First-principles data

* F-covered monoclinic HfO2(-111), 18.3 F atoms/nm², reaction Hf(CH3COO)* + 3 F* → Hf vacancy + HfF3(CH3COO)(g) at a top Hf atom (originally bonded to already come out onto the surface, 6.3 Å from its site, and has 6 F), with surface reconstruction, 1.31 nm² surface cell: rev-vdW-DF2//r²SCAN+rVV10 (remark: not checked against measurements; a state may be metastable; the surface has many rebuilt forms, and lower ones may exist; the surface is metastable, as it has a lower form) energy required for desorption of the etch product 2.45 eV
* dissociation of [In(C4H5O6)(H2O)5]²⁺ into [In(C4H4O6)(H2O)4]⁺, H2O and H⁺ in water, ligand, in any protonation state: L-tartrate: r²SCAN-D4/SMD//B3LYP-D4 with no outer waters and a literature proton hydration energy (remark: the same calculation in ωB97M-V/SMD missed its lab check; the method's mean absolute error on like measurements is 4.0 log units) pK_a at 25 °C -1.6
* β-silicon nitride, complex of Mg incorporated on the Si sublattice and a H interstitial defect, charge 0, spin 1/2, about Cs symmetry, nucleus: Si with 4 N at 1.73 to 1.74 Å, 3.33 Å from the atom with the most spin, mean of 2 alike: DD-PBE0 on HSE06 geometries site spin magnetisation (Voronoi-cell integration) 0.000 electrons
* SiMe3(OH) adsorbed on amorphous Al2O3 with 7.2 OH per nm², 0.90 intact molecules per nm²: HSE06-D3//r²SCAN+rVV10 (remark: not checked against measurements; one small patch, and a learned potential made the glass; the surface is metastable, as it has a lower form) adsorption energy, negative when adsorption is favourable -1.30 eV
* AlN(0001) with 3/4 ML NH2 and 1/4 ML NH3 on the top-layer Al atoms, acetylacetone (enol) adsorbed, lateral cell area: 1.00 nm²: HSE06-D3(BJ)//r²SCAN+rVV10 (remark: not checked against measurements; the polar slab has an unscreened field) adsorption energy of the intact molecule, negative when bound -0.58 eV
* MoO2(CH3)F on Mo(110): rev-vdW-DF2 intramolecular Mo–H bond length of the adsorbed species 2.08 Å, intramolecular Mo–F bond length of the adsorbed species 1.90 Å, length of the longest Mo-O bond within the adsorbed species 2.14 Å
* the gas-phase reaction SbMe3 + H2O → SbMe2(OH) + CH4: ωB97M-V//PBE0-D3(BJ) (remark: not checked against measurements) ΔH_298K for the reaction -44.0 kJ/mol, reaction Gibbs free energy at 298 K and 1 bar -44 kJ/mol, reaction Gibbs free energy at 500 K and 1 bar -44 kJ/mol, reaction Gibbs free energy at 700 K and 1 bar -44 kJ/mol
* Si0.5Ge0.5(100)(2×1) with two Cl per dimer (one on each atom), etch step (*Ge)(*Si)GeCl2 + HCl(g) → (*Si)GeCl3 + *GeH (HCl breaking the Ge-Ge back bond; once the site has reacted with 1 Cl2), at the Ge that starts bonded to Cl at 2.18, Cl at 2.27, Si at 2.44 and Ge at 2.52 Å, whose 2.52 Å bond breaks, 1.22 nm² cell: HSE06-D3(BJ)//r²SCAN+rVV10 (remark: not checked against measurements; includes the strain of a crowded layer; one random arrangement of the alloy) initial-state adsorption energy Ead (negative for binding) -0.17 eV, reaction energy ΔEr (product relative to isolated reactants) -0.30 eV
* single gas-phase pair of neutral Ne and S atoms, pair energy minus the sum of the isolated-atom energies, lowest state found: scalar-relativistic CCSD(T) (remark: not checked against measurements) two-body interaction energy at 0.1 Å separation 11834.1 eV, two-body interaction energy at 0.125 Å separation 8310.7 eV, two-body interaction energy at 0.15 Å separation 6136.4 eV, two-body interaction energy at 0.2 Å separation 3634.1 eV, two-body interaction energy at 0.25 Å separation 2290.4 eV, two-body interaction energy at 0.3 Å separation 1518.2 eV
* polar orthorhombic (Pca21) ZrO2 with Ga on 6.25% of the cation sites and compensating vacancies on 1.56% of the O sites, (001) film at -2% biaxial strain, one quasi-random Zr30Ga2O63 cell: r²SCAN+rVV10 calculated density 6.143 g/cm3, effective polar phonon frequency ω_eff 295 cm⁻¹
* Si(001)-(2×1):Cl with rebonded SB steps, reaction Si2H6(g) + Cl* → SiH3* + SiH3Cl(g) (exchange with a surface group; the two bonds swap partners) at a surface Si atom that is rebonded to a step, 4.73 nm² slab cell: HSE06-D3(BJ)//r²SCAN+rVV10 (remark: not checked against measurements; other bonds change too; the product isn't quite the equation's) reverse reaction barrier relative to the adsorbed product state 0.57 eV
* first intermediate in the aqueous oxidation of the Ge-Si bond of Ge(SiH3)2(OH)-SiH3 (a cluster model of SiGe) by HO2⁻, 3 further explicit waters, etchant at 1 mol/L, multistep oxidation; at this point: with the bond whole: ωB97M-V/SMD//B3LYP-D4 Wiberg bond index of the Ge–Si bond to the leaving group 0.89, IAO atomic charge at the Ge centre 0.24 e, IAO partial charge of the leaving silicon atom 0.59 e